Calculated properties

1. gaseous W(tBu)F5, name: (tert-butyl)pentafluorotungsten: binary-encounter-Bethe (BEB) theory on Hartree-Fock orbitals with an ωB97M-V threshold (remark: not checked against measurements; Hartree-Fock's electronic state may differ from DFT's) electron-impact ionization rate constant (Maxwellian EEDF, T_e = 2 eV) 1.2e-16 m³/s, electron-impact ionization rate constant (Maxwellian EEDF, T_e = 3 eV) 1.3e-15 m³/s, electron-impact ionization rate constant (Maxwellian EEDF, T_e = 5 eV) 1.2e-14 m³/s, electron-impact ionization rate constant (Maxwellian EEDF, T_e = 10 eV) 8.2e-14 m³/s
2. gaseous SiCl3(OtBu), name: (tert-butoxy)trichlorosilane: binary-encounter-Bethe (BEB) theory on Hartree-Fock orbitals with an ωB97M-V threshold (remark: not checked against measurements) electron-impact ionization rate constant (Maxwellian EEDF, T_e = 2 eV) 2.3e-16 m³/s, electron-impact ionization rate constant (Maxwellian EEDF, T_e = 3 eV) 2.6e-15 m³/s, electron-impact ionization rate constant (Maxwellian EEDF, T_e = 5 eV) 2.2e-14 m³/s, electron-impact ionization rate constant (Maxwellian EEDF, T_e = 10 eV) 1.4e-13 m³/s
3. gaseous Ir(C2H4)2, name: bis(ethylene)iridium: binary-encounter-Bethe (BEB) theory on Hartree-Fock orbitals with an ωB97M-V threshold (remark: not checked against measurements; Hartree-Fock's electronic state may differ from DFT's) electron-impact ionization rate constant (Maxwellian EEDF, T_e = 2 eV) 8.4e-16 m³/s, electron-impact ionization rate constant (Maxwellian EEDF, T_e = 3 eV) 5.3e-15 m³/s, electron-impact ionization rate constant (Maxwellian EEDF, T_e = 5 eV) 2.9e-14 m³/s, electron-impact ionization rate constant (Maxwellian EEDF, T_e = 10 eV) 1.3e-13 m³/s
4. gaseous Ti(NH2)3(NMe2), name: triamido(dimethylamido)titanium: binary-encounter-Bethe (BEB) theory on Hartree-Fock orbitals with an ωB97M-V threshold (remark: not checked against measurements; Hartree-Fock's electronic state may differ from DFT's) electron-impact ionization rate constant (Maxwellian EEDF, T_e = 2 eV) 6.4e-16 m³/s, electron-impact ionization rate constant (Maxwellian EEDF, T_e = 3 eV) 4.4e-15 m³/s, electron-impact ionization rate constant (Maxwellian EEDF, T_e = 5 eV) 2.6e-14 m³/s, electron-impact ionization rate constant (Maxwellian EEDF, T_e = 10 eV) 1.3e-13 m³/s
5. gaseous BMe3(OH2), name: aquatrimethylboron: binary-encounter-Bethe (BEB) theory on Hartree-Fock orbitals with an ωB97M-V threshold (remark: not checked against measurements) electron-impact ionization rate constant (Maxwellian EEDF, T_e = 2 eV) 2.8e-16 m³/s, electron-impact ionization rate constant (Maxwellian EEDF, T_e = 3 eV) 2.4e-15 m³/s, electron-impact ionization rate constant (Maxwellian EEDF, T_e = 5 eV) 1.7e-14 m³/s, electron-impact ionization rate constant (Maxwellian EEDF, T_e = 10 eV) 9.1e-14 m³/s
6. gaseous Ta(NEtMe), name: (ethylmethylamido)tantalum: binary-encounter-Bethe (BEB) theory on Hartree-Fock orbitals with an ωB97M-V threshold (remark: not checked against measurements; its ionization threshold is unsure; Hartree-Fock's electronic state may differ from DFT's) electron-impact ionization rate constant (Maxwellian EEDF, T_e = 2 eV) 1.9e-15 m³/s, electron-impact ionization rate constant (Maxwellian EEDF, T_e = 3 eV) 9e-15 m³/s, electron-impact ionization rate constant (Maxwellian EEDF, T_e = 5 eV) 3.8e-14 m³/s, electron-impact ionization rate constant (Maxwellian EEDF, T_e = 10 eV) 1.5e-13 m³/s
7. gaseous MoCp(CO), name: carbonyl(cyclopentadienyl)molybdenum: binary-encounter-Bethe (BEB) theory on Hartree-Fock orbitals with an ωB97M-V threshold (remark: not checked against measurements; Hartree-Fock's electronic state may differ from DFT's; a ground state's spin is unsure) electron-impact ionization rate constant (Maxwellian EEDF, T_e = 2 eV) 1.6e-15 m³/s, electron-impact ionization rate constant (Maxwellian EEDF, T_e = 3 eV) 8e-15 m³/s, electron-impact ionization rate constant (Maxwellian EEDF, T_e = 5 eV) 3.6e-14 m³/s, electron-impact ionization rate constant (Maxwellian EEDF, T_e = 10 eV) 1.5e-13 m³/s
8. gaseous InCl3(AsH3), name: (arsine)trichloroindium: binary-encounter-Bethe (BEB) theory on Hartree-Fock orbitals with an ωB97M-V threshold (remark: not checked against measurements) electron-impact ionization rate constant (Maxwellian EEDF, T_e = 2 eV) 2.9e-16 m³/s, electron-impact ionization rate constant (Maxwellian EEDF, T_e = 3 eV) 3e-15 m³/s, electron-impact ionization rate constant (Maxwellian EEDF, T_e = 5 eV) 2.2e-14 m³/s, electron-impact ionization rate constant (Maxwellian EEDF, T_e = 10 eV) 1.2e-13 m³/s
9. gaseous SiH2(iPr), name: dihydrido(isopropyl)silicon: binary-encounter-Bethe (BEB) theory on Hartree-Fock orbitals with an ωB97M-V threshold (remark: not checked against measurements) electron-impact ionization rate constant (Maxwellian EEDF, T_e = 2 eV) 5e-16 m³/s, electron-impact ionization rate constant (Maxwellian EEDF, T_e = 3 eV) 3.2e-15 m³/s, electron-impact ionization rate constant (Maxwellian EEDF, T_e = 5 eV) 1.8e-14 m³/s, electron-impact ionization rate constant (Maxwellian EEDF, T_e = 10 eV) 9e-14 m³/s
10. gaseous [InBr3]2, name: indium tribromide dimer: binary-encounter-Bethe (BEB) theory on Hartree-Fock orbitals with an ωB97M-V threshold (remark: not checked against measurements) electron-impact ionization rate constant (Maxwellian EEDF, T_e = 2 eV) 7.1e-16 m³/s, electron-impact ionization rate constant (Maxwellian EEDF, T_e = 3 eV) 6.4e-15 m³/s, electron-impact ionization rate constant (Maxwellian EEDF, T_e = 5 eV) 4.3e-14 m³/s, electron-impact ionization rate constant (Maxwellian EEDF, T_e = 10 eV) 2.2e-13 m³/s
11. gaseous CuH(dmap), name: (1-dimethylamino-2-propoxo)hydridocopper: binary-encounter-Bethe (BEB) theory on Hartree-Fock orbitals with an ωB97M-V threshold (remark: not checked against measurements; Hartree-Fock's electronic state may differ from DFT's) electron-impact ionization rate constant (Maxwellian EEDF, T_e = 2 eV) 3.7e-16 m³/s, electron-impact ionization rate constant (Maxwellian EEDF, T_e = 3 eV) 3e-15 m³/s, electron-impact ionization rate constant (Maxwellian EEDF, T_e = 5 eV) 2e-14 m³/s, electron-impact ionization rate constant (Maxwellian EEDF, T_e = 10 eV) 1.1e-13 m³/s
12. gaseous IrF(CO)2, name: dicarbonylfluoroiridium: binary-encounter-Bethe (BEB) theory on Hartree-Fock orbitals with an ωB97M-V threshold (remark: not checked against measurements; Hartree-Fock's electronic state may differ from DFT's) electron-impact ionization rate constant (Maxwellian EEDF, T_e = 2 eV) 1.7e-16 m³/s, electron-impact ionization rate constant (Maxwellian EEDF, T_e = 3 eV) 1.5e-15 m³/s, electron-impact ionization rate constant (Maxwellian EEDF, T_e = 5 eV) 1e-14 m³/s, electron-impact ionization rate constant (Maxwellian EEDF, T_e = 10 eV) 6e-14 m³/s
13. gaseous Sn(OH)(OiPr), name: hydroxo(isopropoxo)tin: binary-encounter-Bethe (BEB) theory on Hartree-Fock orbitals with an ωB97M-V threshold (remark: not checked against measurements) electron-impact ionization rate constant (Maxwellian EEDF, T_e = 2 eV) 3.1e-16 m³/s, electron-impact ionization rate constant (Maxwellian EEDF, T_e = 3 eV) 2.6e-15 m³/s, electron-impact ionization rate constant (Maxwellian EEDF, T_e = 5 eV) 1.7e-14 m³/s, electron-impact ionization rate constant (Maxwellian EEDF, T_e = 10 eV) 9.5e-14 m³/s
14. gaseous CBrI, name: bromoiodomethylene: binary-encounter-Bethe (BEB) theory on Hartree-Fock orbitals with an ωB97M-V threshold (remark: not checked against measurements) electron-impact ionization rate constant (Maxwellian EEDF, T_e = 2 eV) 4.7e-16 m³/s, electron-impact ionization rate constant (Maxwellian EEDF, T_e = 3 eV) 3.5e-15 m³/s, electron-impact ionization rate constant (Maxwellian EEDF, T_e = 5 eV) 2e-14 m³/s, electron-impact ionization rate constant (Maxwellian EEDF, T_e = 10 eV) 9e-14 m³/s
15. gaseous PtMe3(OH), name: hydroxotrimethylplatinum: binary-encounter-Bethe (BEB) theory on Hartree-Fock orbitals with an ωB97M-V threshold (remark: not checked against measurements; Hartree-Fock's electronic state may differ from DFT's) electron-impact ionization rate constant (Maxwellian EEDF, T_e = 2 eV) 3.3e-16 m³/s, electron-impact ionization rate constant (Maxwellian EEDF, T_e = 3 eV) 2.8e-15 m³/s, electron-impact ionization rate constant (Maxwellian EEDF, T_e = 5 eV) 1.9e-14 m³/s, electron-impact ionization rate constant (Maxwellian EEDF, T_e = 10 eV) 1.1e-13 m³/s
16. gaseous RhCp(CO)(OH2), name: aqua(carbonyl)(cyclopentadienyl)rhodium: binary-encounter-Bethe (BEB) theory on Hartree-Fock orbitals with an ωB97M-V threshold (remark: not checked against measurements; Hartree-Fock's electronic state may differ from DFT's) electron-impact ionization rate constant (Maxwellian EEDF, T_e = 2 eV) 1.4e-15 m³/s, electron-impact ionization rate constant (Maxwellian EEDF, T_e = 3 eV) 7.4e-15 m³/s, electron-impact ionization rate constant (Maxwellian EEDF, T_e = 5 eV) 3.5e-14 m³/s, electron-impact ionization rate constant (Maxwellian EEDF, T_e = 10 eV) 1.6e-13 m³/s
17. gaseous SnCl(OEt), name: chloro(ethoxo)tin: binary-encounter-Bethe (BEB) theory on Hartree-Fock orbitals with an ωB97M-V threshold (remark: not checked against measurements) electron-impact ionization rate constant (Maxwellian EEDF, T_e = 2 eV) 3.1e-16 m³/s, electron-impact ionization rate constant (Maxwellian EEDF, T_e = 3 eV) 2.7e-15 m³/s, electron-impact ionization rate constant (Maxwellian EEDF, T_e = 5 eV) 1.8e-14 m³/s, electron-impact ionization rate constant (Maxwellian EEDF, T_e = 10 eV) 9.5e-14 m³/s
18. gaseous Hf(OiPr)4, name: tetraisopropoxohafnium: binary-encounter-Bethe (BEB) theory on Hartree-Fock orbitals with an ωB97M-V threshold (remark: not checked against measurements; Hartree-Fock's electronic state may differ from DFT's) electron-impact ionization rate constant (Maxwellian EEDF, T_e = 2 eV) 6.7e-16 m³/s, electron-impact ionization rate constant (Maxwellian EEDF, T_e = 3 eV) 6e-15 m³/s, electron-impact ionization rate constant (Maxwellian EEDF, T_e = 5 eV) 4.4e-14 m³/s, electron-impact ionization rate constant (Maxwellian EEDF, T_e = 10 eV) 2.5e-13 m³/s
19. gaseous SF5Cl, name: chloropentafluorosulfur: binary-encounter-Bethe (BEB) theory on Hartree-Fock orbitals with an ωB97M-V threshold (remark: not checked against measurements) electron-impact ionization rate constant (Maxwellian EEDF, T_e = 2 eV) 4.5e-17 m³/s, electron-impact ionization rate constant (Maxwellian EEDF, T_e = 3 eV) 5.6e-16 m³/s, electron-impact ionization rate constant (Maxwellian EEDF, T_e = 5 eV) 5.3e-15 m³/s, electron-impact ionization rate constant (Maxwellian EEDF, T_e = 10 eV) 4e-14 m³/s
20. gaseous Ir(PMe3), name: (trimethylphosphine)iridium: binary-encounter-Bethe (BEB) theory on Hartree-Fock orbitals with an ωB97M-V threshold (remark: not checked against measurements; Hartree-Fock's electronic state may differ from DFT's) electron-impact ionization rate constant (Maxwellian EEDF, T_e = 2 eV) 1.5e-15 m³/s, electron-impact ionization rate constant (Maxwellian EEDF, T_e = 3 eV) 7.8e-15 m³/s, electron-impact ionization rate constant (Maxwellian EEDF, T_e = 5 eV) 3.7e-14 m³/s, electron-impact ionization rate constant (Maxwellian EEDF, T_e = 10 eV) 1.6e-13 m³/s
21. gaseous Al(OAc), name: (acetato)aluminium: binary-encounter-Bethe (BEB) theory on Hartree-Fock orbitals with an ωB97M-V threshold (remark: not checked against measurements) electron-impact ionization rate constant (Maxwellian EEDF, T_e = 2 eV) 5.8e-16 m³/s, electron-impact ionization rate constant (Maxwellian EEDF, T_e = 3 eV) 3.3e-15 m³/s, electron-impact ionization rate constant (Maxwellian EEDF, T_e = 5 eV) 1.6e-14 m³/s, electron-impact ionization rate constant (Maxwellian EEDF, T_e = 10 eV) 7.1e-14 m³/s
22. gaseous CH3Br, name: bromomethane: binary-encounter-Bethe (BEB) theory on Hartree-Fock orbitals with an ωB97M-V threshold (remark: not checked against measurements) electron-impact ionization rate constant (Maxwellian EEDF, T_e = 2 eV) 2.4e-16 m³/s, electron-impact ionization rate constant (Maxwellian EEDF, T_e = 3 eV) 1.9e-15 m³/s, electron-impact ionization rate constant (Maxwellian EEDF, T_e = 5 eV) 1.2e-14 m³/s, electron-impact ionization rate constant (Maxwellian EEDF, T_e = 10 eV) 5.6e-14 m³/s
23. gaseous LaF, name: lanthanum monofluoride: binary-encounter-Bethe (BEB) theory on Hartree-Fock orbitals with an ωB97M-V threshold (remark: not checked against measurements; its ionization threshold is unsure; Hartree-Fock's electronic state may differ from DFT's; spin-contaminated) electron-impact ionization rate constant (Maxwellian EEDF, T_e = 2 eV) 5e-15 m³/s, electron-impact ionization rate constant (Maxwellian EEDF, T_e = 3 eV) 1.6e-14 m³/s, electron-impact ionization rate constant (Maxwellian EEDF, T_e = 5 eV) 4.6e-14 m³/s, electron-impact ionization rate constant (Maxwellian EEDF, T_e = 10 eV) 1.2e-13 m³/s
24. gaseous HfOI, name: iodooxohafnium: binary-encounter-Bethe (BEB) theory on Hartree-Fock orbitals with an ωB97M-V threshold (remark: not checked against measurements; Hartree-Fock's electronic state may differ from DFT's) electron-impact ionization rate constant (Maxwellian EEDF, T_e = 2 eV) 7.8e-16 m³/s, electron-impact ionization rate constant (Maxwellian EEDF, T_e = 3 eV) 4.7e-15 m³/s, electron-impact ionization rate constant (Maxwellian EEDF, T_e = 5 eV) 2.4e-14 m³/s, electron-impact ionization rate constant (Maxwellian EEDF, T_e = 10 eV) 9.9e-14 m³/s